When La₂Cu₄Zn₃Ga [P-4m2] is calculated with r²SCAN, the ΔH_f is -0.30 eV/atom.